Simulation summary

rVV10 run on Ga8Se5S3 (P3m1), V_Se^× (site 2 of 5), 48-atom cell, chemical potentials of the pure elements finished: E_f = 2.45 eV
HSEsol run on TiPt2Zn2 (C2/m), (001) surface plane, 13.3 Å thick finished: electronic DOS in a window of about ±0.2 eV centered on the Fermi energy = 0.284 states/eV per atom
MGGAC run on SrNb2V2O11 (Cm), Zr_V (site 1 of 2), 1-in-4 replacement finished: net magnetic moment of the simulation cell (spin only) = 0.998 μ_B, maximum site-projected spin moment = 0.382 μ_B
HSE run on Ba2PdCu3Sb4 (P-4m2), V_Sb^× (site 1 of 3), 30-atom cell, chemical potentials of the pure elements (remark: doubtful: it includes the strain energy of another functional's geometry) finished: E_f = 0.79 eV
r2SCAN+rVV10 run on CaMn3V4O12 (Im-3), S_O, 1-in-24 replacement finished: electronic DOS in a window of about ±0.4 eV centered on the Fermi energy = 0.282 states/eV per atom, spin polarisation in the vicinity of the Fermi level = 99.86 %, net magnetic moment of the simulation cell (spin only) = 38 μ_B, maximum site-projected spin moment = 3.870 μ_B
HISS run on CrRh2Te4 (C2/m) finished: calculated VBM–CBM gap = 0.00 eV
r2SCAN+rVV10 run on YAuO (P4/nmm) finished: calculated VBM–CBM gap = 0.00 eV
vdW-DF3-opt2 run on WPtAu (P4/nmm), (100) surface plane, 9.7 Å thick finished: work function φ = 5.05 eV